α-cristobalite SiO2(101) with 4.9 single silanols per nm², reaction O-AlMeCl* + O3 → O-AlCl(CH2-OOOH)* (oxidant's insertion; following O-H* + AlMe2Cl → O-AlMeCl* + CH4; the grafted Al is bonded to one O and one OH of the surface), 1.63 nm² cell; RPBE//r²SCAN+rVV10 (remark: not checked against measurements); E_ads before reaction (negative = bound) 0.05 eV; energy of the product relative to the separated reactants -1.38 eV; energy of the product at the best site found, relative to the separated reactants -1.41 eV
In-Ga-Zn oxide (amorphous, 2:1:2 metal atomic ratio), O atom (bonded to 1 Ga and 3 Zn; 3.50 Å from the defect) at interstitial H (charge +1; as a hydroxyl; nearest metals Zn at 2.5 Å, Zn at 2.6 Å, In at 2.8 Å, In at 2.8 Å and In at 3.2 Å); HSE06 on r²SCAN geometries (remark: such values missed their lab check; a learned potential made the glass; includes a lasting rearrangement of the glass); ¹⁷O quadrupole coupling C_Q (eQV_zz/h) 3.99 MHz
baddeleyite-type hafnium oxide, (C(O) + La(Hf)) complex, charge +3, at a 3-fold site of O, C1 symmetry, local vibrational mode: the highest of 3, mainly a stretch of O-C; r²SCAN; fractional contribution of the defect's carbon atom to the kinetic energy of the mode 0.61; modal KE fraction (O neighbour, 1.30 Å from defect C) 0.34; modal KE fraction (O neighbour, 1.32 Å from defect C) 0.04
precursor complex in the gas-phase ligand metathesis of YCl3 with AlH(CH3)2 giving YHCl2 and Al(CH3)2Cl, spin multiplicity 1; PBE0-D3(BJ)//ωB97X-D3(BJ) (remark: not checked against measurements); enthalpy relative to the separated reactants at 298 K -139.8 kJ mol⁻¹
NiPr2⁻ + PH2 fragmentation channel in DEA to gaseous PH2(NiPr2); CCSD(T)//ωB97X-D3(BJ) (remark: not checked against measurements); thermochemical reaction threshold ΔE(0 K) 1.90 eV
beta-Ga2O3 [C2/m], Cd on Ga's site, on the Ga site with 6 O neighbours at a mean 2.00 Å, net spin 2 μB at charge +1 and 1 μB at charge 0; HSE06 (remark: such energies were too low in their lab check); Eem for electron capture at q = +1 (vertical, if radiative) 2.90 eV
clean Ag(111), ordered monolayer of the thiol C12H23F3S (R-SH → RS* + ½ H2, R = 12,12,12-trifluorododecyl), coverage 3.47 molecules nm⁻², 1 per surface cell; rev-vdW-DF2 (remark: this kind of calculation missed its lab check; without the metal adatoms that real thiolates bind; such changes were mostly too negative); ΔΦ 0.41 eV
clean Ru(0001), band of the Si-H stretch of SiH bonded to three Ru (one mode per cell) at the reacting site before the step SiH3* → SiH2* + H* (earlier: SiH4 dissociates at its bond to H), A_cell = 1.0 nm²; GGA-PBEsol (remark: other bonds also changed, which the equation doesn't show); average interatomic distance in the bonds that stretch 1.497 Å
alpha-alumina [R-3c], (Mg(Al) + Mg(Al)) complex, charge -1, spin 1/2, about C1 symmetry, nucleus: Mg with 6 O at 1.95 to 2.06 Å, part of the defect, 2.02 Å from the atom with the most spin; HSE06 (remark: the isotropic part lacks core polarization); magnesium-25 hyperfine interaction along the principal axis of weakest coupling 1.18 MHz; intermediate-magnitude principal value of the ²⁵Mg hyperfine tensor 2.24 MHz; largest-magnitude principal value of the ²⁵Mg hyperfine tensor 2.26 MHz
otherwise H-terminated Si(001)-2×1, band of the bend of SiH bonded to three Si (2 modes per cell) at the reacting site after the step Ge2H6(g) → Ge2H5* + H* (at the two atoms of one dimer (bare Si and bare Si)), A_cell = 2.4 nm²; GGA-PBEsol (remark: not checked against measurements; the product may have lower forms; rough, from few k-points); IR band intensity per simulation cell (sum over both field directions parallel to the surface) 440 km/mol
amorphous indium zinc oxide with an atomic In:Zn ratio of 2:1, O atom (bonded to 4 In; 3.90 Å from the defect) at an O vacancy holding one H (charge +1; as H on metal; the missing O was bonded to 3 In; nearest metals In at 2.1 Å, In at 2.2 Å, In at 2.5 Å, Zn at 3.1 Å and Zn at 3.1 Å); LAK on r²SCAN geometries (remark: such values missed their lab check; a learned potential made the glass; the sign means little, as η is near 1); ¹⁷O quadrupole coupling C_Q (eQV_zz/h) 1.82 MHz
H2 adsorbed on Al-terminated θ-CuAl2(001) precovered with 21.9 H per nm², 1.46 nm² cell; rev-vdW-DF2 (remark: this method missed its lab check on clean surfaces; a stray imaginary mode, so a lower structure may lie near); adsorption energy (negative values indicate binding) -0.04 eV; shift in adsorption energy vs. the clean surface (positive if weaker) 0.01 eV
transition state of the gas-phase protolysis WH2Cp2 + CH3C(O)OH → WH2(CH3C(O)O)Cp + CpH, S = 0 pathway; ωB97X-D3(BJ); H-C distance (forming bond) 1.13 Å; forming-bond H-C Mayer BO 0.83
reactant complex of the gas-phase reaction Hf(CH3)2Cp2 + Si(OH)3(Si(OH)3) → Hf(Si(OH)3)(CH3)2Cp + Si(OH)3(cyclo[CHCHCHCHCH]), singlet; second reactant: a molecular model of an oxygen vacancy, which is an Si-Si bond; surface modeled: silica; r²SCAN-D4//ωB97X-D3(BJ) (remark: not checked against measurements); enthalpy relative to the separated reactants at 298 K -27.0 kJ mol⁻¹
In-Ga-Zn oxide (amorphous, 1:4:1 metal atomic ratio), H atom (of a hydroxyl; nearest O at 0.974 and 2.26 Å; its O has Ga at 1.93 Å (which has 4 O), In at 2.21 Å (5 O)) at interstitial H (charge +1; as a hydroxyl; nearest metals Ga at 2.4 Å, Ga at 2.6 Å, In at 2.6 Å, Zn at 2.8 Å and In at 3.3 Å); r²SCAN (remark: such values missed their lab check, which had only other elements; a learned potential made the glass; includes a lasting rearrangement of the glass); ²H QCC (C_Q) 0.273 MHz; electric-field-gradient (EFG) asymmetry η 0.07
amorphous In-Ga-Zn oxide (In:Ga:Zn = 10:1:1), In atom (bonded to 5 O; 3.92 Å from the defect) at an O vacancy (charge +2; the missing O was bonded to 4 In; nearest metals In at 2.1 Å, In at 2.4 Å, In at 2.4 Å, In at 2.7 Å and In at 3.6 Å); LAK on r²SCAN geometries (remark: such values missed their lab check, which had only other elements; a learned potential made the glass; the sign means little, as η is near 1); C_Q(¹¹⁵In) 196 MHz